| formula | space group | system | functional | remark | substitution energy [eV] |
|---|---|---|---|---|---|
| silver tetracyanoborate (AgBC4N4) | #215 | Ga dopant on a N site (Ga_N), site fraction 1/16 | MS1 | doubtful: it includes the strain energy of another functional's geometry | 3.7 |
| moncheite (platinum ditelluride) | - | Ru dopant on a Pt site (Ru_Pt), site fraction 1/9 | HSE06 | doubtful: it includes the strain energy of another functional's geometry | 0.2 |
| Ba3SrNb2O9 | #164 | Sc dopant on a Ba site (Sc_Ba) (12-fold site), site fraction 1/9 | PBEsol | doubtful: the cell's symmetry or starting geometry may have kept it from a lower structure | 2.1 |
| Ba2SrCaSe4 | #10 | As dopant on a Se site (As_Se) (next to 3 Ba, 2 Ca and 1 Sr), site fraction 1/24 | r²SCAN+D3(BJ)-ATM | doubtful: it includes the strain energy of another functional's geometry | 3.1 |
| Sr5Ge2Si | #140 | Ga dopant on a Si site (Ga_Si), site fraction 1/4 | PBEsol | doubtful: it relaxed to a cell whose proportions differ from the given one's by over 8% | 0.4 |
| Pd3Au8 | C2/m | Hg substituting for Au (site 3 of 4), 1 in 24 | r²SCAN+SOC | doubtful: it includes the strain energy of another functional's geometry | -0.1 |
| Cd7Se6Te | #160 | Bi dopant on a Cd site (Bi_Cd) (site 5 of 7), site fraction 1/21 | PET-OMat-S (machine-learned potential) | - | 1.5 |
| YCo4Al | #187 | Rh dopant on a Co site (Rh_Co) (6-fold site), site fraction 1/24 | r²SCAN+rVV10 | - | -0.4 |
| Hg2Ge2P3As | #5 | Se dopant on a P site (Se_P) (site 2 of 2), site fraction 1/12 | r²SCAN+SOC | doubtful: it includes the strain energy of another functional's geometry | 0.2 |
| Ag2ZnSiO4 | #7 | Se dopant on a Zn site (Se_Zn), site fraction 1/4 | PET-OMat-S+D3(BJ) (machine-learned potential) | - | 3.5 |
| Co7Al | #225 | Rh dopant on a Co site (Rh_Co) (next to 12 Co), site fraction 1/28 | r²SCAN | - | 0.0 |
| TiTaCr4 | #216 | Mn dopant on a Ti site (Mn_Ti), site fraction 1/4 | PBEsol | - | 1.4 |